Calculated properties

Formula	Space group	System	Functional	Remark	Formation energy [eV]
Ni5As2	C2/c	neutral missing Ni atom (11-fold site), 28-atom supercell, Ni-rich conditions	r2SCAN	-	-0.09
W2Mo3AlN6	P3m1	neutral Mo vacancy (site 3 of 3), 48-atom cell, from the pure elements	optB86b-vdW	doubtful: it includes the strain energy of another functional's geometry	2.43
CsKAgSb	P2_1/m	neutral Sb self-interstitial, 32 atoms per supercell, pure elements as reference	LDA	doubtful: it includes the strain energy of another functional's geometry	0.73
MgPtCu4	F-43m	neutral missing Cu atom, 24 atoms per supercell, pure elements as reference	r2SCAN	-	0.78
TiMnCoSn	F-43m	neutral Mn-on-Co antisite, 32-atom cell, from the pure elements	SevenNet-0 (machine-learned potential)	-	-0.05
Mo3MnGa2C2	P3m1	neutral Mo vacancy (site 1 of 3), 32-atom cell, from the pure elements	HSE06	doubtful: it includes the strain energy of another functional's geometry	1.83
Y3Pd12Bi	P4/mmm	neutral missing Pd atom (site 5 of 5), 32 atoms per supercell, pure elements as reference	mBEEF	doubtful: it includes the strain energy of another functional's geometry	1.09
RbMg4Sb3	R-3m	neutral missing Sb atom (8-fold site), 32 atoms per supercell, pure elements as reference	PBEsol	-	2.88
NbReS2Te2	Imm2	neutral S vacancy (next to 2 Nb and 1 Re), 36-atom cell, from the pure elements	r2SCAN	-	3.61
Au2Cu2Sn	P4/mbm	neutral Cu vacancy, 30-atom cell, from the pure elements	r2SCAN+SOC	doubtful: it includes the strain energy of another functional's geometry	0.15
MnFe8Pt2Pd	Pm	neutral Fe vacancy (site 1 of 5), 24-atom cell, from the pure elements	PBEsol	not the ground state	1.52
CuZn2Al	I4/mmm	neutral Cu vacancy, 36-atom cell, from the pure elements	MACE-MPA-0 (machine-learned potential)	-	0.39
CoAlSi	F-43m	neutral Co antisite on the Al site, 24 atoms per supercell, pure elements as reference	LDA	doubtful: it includes the strain energy of another functional's geometry	0.73
PuO2	Fm-3m	neutral O vacancy, 24-atom cell, O-rich	MACE-MPA-0 (machine-learned potential)	-	3.80
YAu8Al4	P-1	neutral Y antisite on the Au site (next to 4 Al, 5 Au and 1 Y), 26 atoms per supercell, pure elements as reference	r2SCAN-L	doubtful: it includes the strain energy of another functional's geometry	-1.38
GaAl5P6	P31m	neutral Ga antisite on the Al site (site 1 of 2), 36 atoms per supercell, pure elements as reference	PBEsol	-	0.37
BaMg2AgSi	I4mm	neutral Si antisite on the Ag site, 25 atoms per supercell, pure elements as reference	r2SCAN+SOC	doubtful: it includes the strain energy of another functional's geometry	-0.43
Ag6Al	R-3	neutral missing Ag atom, 28-atom supercell, Al-rich conditions	LAK	doubtful: it includes the strain energy of another functional's geometry	0.27
Ca6Zn5Ga	Cmmm	neutral missing Zn atom (site 1 of 3), 36 atoms per supercell, pure elements as reference	r2SCAN	-	0.63
Fe2NiGa	F-43m	neutral Ga antisite on the Fe site (next to 4 Fe and 4 Ni), 32 atoms per supercell, pure elements as reference	PBEsol	-	-0.43
Ga3Al5Sb8	R3m	neutral Ga vacancy (site 3 of 3), 48-atom cell, from the pure elements	GAM	doubtful: it includes the strain energy of another functional's geometry	1.84
Pd13Sn2	P-1	neutral Pd antisite on the Sn site, 30-atom supercell, Pd-rich conditions	MACE-MPA-0 (machine-learned potential)	-	-0.03
ScAuO3	Cmmm	neutral missing Au atom (site 2 of 2), 30 atoms per supercell, pure elements as reference	HSE06	doubtful: it includes the strain energy of another functional's geometry	3.63
ordered Sn0.25Si0.75	Pm	neutral missing Si atom (site 9 of 9), 24-atom supercell, Si-rich conditions	LDA	doubtful: it includes the strain energy of another functional's geometry	1.26